DFT results

We ran Boltzmann equation in r²SCAN on AlRhO$_{3}$ in P6$_{3}$/mmc, No. 194 (temperature: 300) and found that its average lattice thermal conductivity at 300 K from the Boltzmann transport equation with r2SCAN is 99.48 W/(m·K), its lattice thermal conductivity along the least conductive direction at 300 K (BTE, r2SCAN) is 39.72 W/(m·K), its ratio of largest to smallest principal lattice thermal conductivity at 300 K from the phonon Boltzmann equation at the r²SCAN level is 3.26, its average phonon broadening relative to mode frequency at 300 K from the BTE with the r2SCAN functional is 0.35 % and its proportion of κ$_{L}$ due to wave-like phonon tunnelling at 300 K (Boltzmann equation, r2SCAN) is 0.31 %.

Experimentally, CuAlS2 (I-42d) has a density of 3.47 g/cm³ (chalcopyrite). When chalcopyrite CuAlS$_{2}$ is calculated with r²SCAN+rVV10, the density ρ is 3.54 g/cm³ and the cohesive energy per atom is 4.47 eV per atom.

When CuGa$_{2}$O$_{4}$ in Imma, No. 74 (temperature: 300) is calculated with Boltzmann equation in PET-OMat, on a structure that the potential relaxed and DFT didn't, the mean lattice thermal conductivity κ$_{L}$ at 300 K (BTE, machine learning potential) is 16.01 W/(m·K), the κ$_{L}$,avg (300 K, isotopically pure, BTE, MLIP) is 16.18 W/(m·K), the average phonon linewidth-to-frequency ratio at 300 K from the Boltzmann transport equation with a machine-learned interatomic potential is 1.50 %, the coherence fraction κ$_{C}$/κ$_{L}$ at 300 K (MLIP, BTE) is 3.00 %, the four-phonon scattering fraction for heat-carrying phonons at 300 K (BTE, MLIP) is 4.0 % and the phonon MFP at 50% of cumulative κ$_{L}$ at 300 K from the Boltzmann transport equation with an MLIP is 81.5 nm.

We ran DFT (r2SCAN) on BaSr2GaO4F in I4/mcm and found that its rigidity modulus is 58 GPa and its Young's modulus (Y) is 146 GPa.

We ran a photodiode's simulation (drift-diffusion, with HSE06's gap and AMSET on r²SCAN's bands) on Ag$_{6}$PbBr$_{8}$ in Fm-3m, No. 225 (wavelength: 266, thickness: 1200, diameter: 40, bias: 3, gap: HSE06, bands: semilocal) and found that its photodiode f$_{3dB}$ is 4.90 GHz, its quantum efficiency at a wavelength of 266 nm is 100 %, its bandwidth-efficiency product (BEP) is 4.90 GHz and its J$_{sat}$ is 493.8 A/cm².

When ReMn$_{2}$B in Cmcm, No. 63 is calculated with DFT (r2SCAN), the maximum local moment m$_{max}$ is 2.56 μB, the magnetization is 0.00 T, the modulus of the electron spin polarization P(E$_{F}$) is 0.00 % and the energy of the lowest non-ferromagnetic order relative to the ferromagnetic state is -156 meV per magnetic atom.

We ran r²SCAN with the coupling to phonons on CaYTe$_{2}$ in P4/nmm, No. 129 and found that its γ (r2SCAN) is 4.77 mJ/(mol K²).

When MgAl2GeN4 in I-42m is calculated with DFT (r2SCAN), the rigidity modulus is 109 GPa and the Young's modulus (Y) is 275 GPa.

We ran rev-vdW-DF2 on Tl$_{2}$SrF$_{4}$ in I4/mmm, No. 139 and found that its formation energy is -2.8 eV per atom.

We ran DFT-PBEsol on Ag2BeSiO4 in I-4 and found that its rigidity modulus is 39 GPa and its Young's modulus (Y) is 108 GPa.

When ZnSnAs2 (I-42d) is measured, the band gap is 0.7 eV. We ran hybrid DFT (HSE06) on chalcopyrite ZnSnAs$_{2}$ and found that its computed bandgap energy is 0.7 eV.

We ran DFT (r2SCAN) on the YScO$_{3}$ (10-10) surface in P6$_{3}$cm, No. 185 and found that its E$_{surf}$ is 1.3 J/m2.

We ran DFT (r2SCAN) on HfGe in Pnma, No. 62 and found that its formation energy is -0.7 eV per atom.

When Cu$_{3}$AuO$_{2}$ in R-3m, No. 166 (temperature: 900, bands: hse06, carriers: electrons, doping: 19) is calculated with phonons at Γ and the response to a field (r²SCAN+U), the ε$_{s}$ (AMSET input) is 8.6 and the effective phonon energy for polar optical scattering is 31 meV.

When HgCd$_{2}$Te$_{3}$ in Cmc2$_{1}$, No. 36 (temperature: 600, bands: hse06, carriers: holes, doping: 19) is calculated with strained cells' stresses (r²SCAN+rVV10), the AMSET input longitudinal modulus is 60 GPa.

When the BaSi(PO$_{4}$)$_{2}$ (11-2) surface in C2/m, No. 12 is calculated with DFT (r2SCAN), the ionisation energy is 7.5 eV.